Computed values

PET-MAD-S 1.6 (machine-learned potential) run on Ra₂TlTaO₆ [Fm3̄m, no. 225] finished: speed of sound (longitudinal, polycrystalline) = 4.643 km/s, transverse elastic wave velocity in the polycrystal = 2.659 km/s, Debye temperature derived from elastic moduli = 350.7 K
PET-OMat-S (machine-learned potential) run on Bi₂InSbSe₆ [Pm, no. 6] finished: ΔHf = -0.36 eV/atom
PBEsol run on BeMg₃SeTeS₂ [Cm, no. 8], -0.8% uniaxial deformation along [010] finished: strain-induced change in total energy = 0.261 meV per atom, uniaxial stress (tension positive) = -0.448 GPa
r2SCAN run on RbAg₂H₂F [I4/mmm, no. 139] finished: CBM effective mass = 0.54 m0
r2SCAN run on Mn₂Co₃In [Cmmm, no. 65] finished: net magnetization = 1.79 Bohr magnetons per atom
TM run on Mn2OsSn [F-43m] finished: density of states within about 0.2 eV of the Fermi energy = 1.023 states/eV per atom, ⟨vF⟩ = 2.068 10⁵ m/s, near-EF spin polarization = -31.57 %, maximum atom-resolved spin moment = 3.493 μB
r2SCAN run on TaRuCo [P63/mmc], +3% uniaxial strain along [0001], other dimensions held finished: mean NN distance = 2.533 angstrom, shortest Co–neighbor distance in the first coordination shell = 2.438 angstrom, d_max from Co to its first coordination shell = 2.792 angstrom
SCAN run on KBaP [F4̄3m, no. 216] finished: V/N = 37.1 Å3/atom